Simulation summary

At the TASK level, defect complex V_O + 2 F near the heterointerface of an amorphous HfO$_2$ film on amorphous InGa$_3$Zn$_2$O$_8$ (1.0 Å into the amorphous HfO2 from interface 1) (remark: one site in one model; one charge is only metastable; the glass itself may hold the carrier; the same calculation in HSE06 missed its lab check) shows a defect level (+2/0) above E$_V$ of a-InGa$_3$Zn$_2$O$_8$ of -0.10 eV and a defect level (+1/0) above E$_V$ of a-InGa$_3$Zn$_2$O$_8$ of -0.73 eV.
According to HISS, defect complex of Sn_Ga and H near the interface of amorphous Al$_2$O$_3$ on amorphous InGa$_3$Zn$_2$O$_8$ (6.3 Å into the amorphous InGa3Zn2O8 from interface 1) (remark: one site in one model; one charge is only metastable; the glass itself may hold the carrier; includes a wider rearrangement of the stack; its depth differs with its charge; the same calculation in HSE06 missed its lab check) has a defect level (+2/0) above E$_V$ of a-InGa$_3$Zn$_2$O$_8$ of 3.94 eV.